First-principles data

With r2SCAN, we obtain for the (100) surface of PdAu4Ag3 [I4/mmm] (8.1 Å film) a surface energy per unit area of 1.12 J m⁻².
With r2SCAN-L, we obtain for ScIn₂GaN₄ [Cm, no. 8] a calculated Eg (direct) of 1.768 eV.
With r2SCAN, we obtain for Sc-site Hf in ScTa₂Al₄ [I4/mmm, no. 139] (1/4 substitution) a density of states within about 0.4 eV of the Fermi energy of 0.393 states/eV per atom.
Calculations on the (101̄0) facet of BaCa₃Pd [P6₃/mmc, no. 194] (7.0 Å thick) with r2SCAN (remark: doubtful) yield a density of states within about 0.2 eV of the Fermi energy of 0.793 states/eV per atom.
With PBEsol, we obtain for Sc₄Hf₃TaN₈ [R3̄m, no. 166] a density of states within about 0.4 eV of the Fermi energy of 0.255 states/eV per atom.
Calculations on LaY₃Sb₃Bi [Immm, no. 71] with r2SCAN yield an energy relative to the composition-weighted average of La₄Sb₃Bi and Y₄Sb₃Bi in their I4/mmm forms of 22.45 meV atom⁻¹.
Calculations on a neutral S vacancy (next to 2 Mo and 1 Ta) in a sheet of TaMo2S6 (27-atom cell) with r2SCAN yield a density of states within about 0.4 eV of the Fermi energy of 0.241 states/eV per atom.
Calculations on W₃Cr₂N₅ [P6̄m2, no. 187] with r2SCAN yield a density of states within about 0.4 eV of the Fermi energy of 0.688 states/eV per atom.
With r2SCAN, we obtain for a neutral Se monovacancy (site 3 of 7) in a sheet of Hf₂Ti₂Se₇Te (calculated in a cell of 36 atoms) a density of states within about 0.4 eV of the Fermi energy of 0.392 states/eV per atom.
Calculations on ScInN₂ [Pmc2₁, no. 26] with HISS yield a calculated largest gap near EF of 3.405 eV and a calculated highest occupied to lowest unoccupied eigenvalue gap of 3.405 eV.
With rev-vdW-DF2, we obtain for MoCo8 [I4/mmm] (remark: doubtful) a density of states within about 0.2 eV of the Fermi energy of 1.312 states/eV per atom, a near-EF spin polarization of -49.95 % and a largest atomic spin magnetic moment of 1.209 Bohr magnetons.
With PBEsol, we obtain for the (110) facet of Y₄CuIn [P2₁/m, no. 11] (8.3 Å thick) (remark: doubtful: the cells may differ in a second way, such as a distortion that only some of them made, so their differences needn't come from the stated change) a work function of 3.32 eV.
Calculations on the (112̄0) facet of Ga₄BP₅ [R3m, no. 160] (3.7 Å thick) with HSE06 yield a calculated Eg (direct) of 2.574 eV.
With HSE06, we obtain for In2Al4N3P3 [Cm] a formation energy per atom of -0.34 eV per atom.
Calculations on a neutral Sc-on-Sn antisite in Sc6Sn2O [P-3m1] (27-atom cell) with HISS yield a density of states within about 0.4 eV of the Fermi energy of 0.705 states/eV per atom.
Calculations on a neutral Ni monovacancy (next to 6 Ge, 3 Ni and 4 Pt) in Pt₃Ni₄Ge₄ [P3m1, no. 156] (33-atom cell, chemical potentials of the pure elements) with PBEsol yield an energy of formation of 0.28 eV.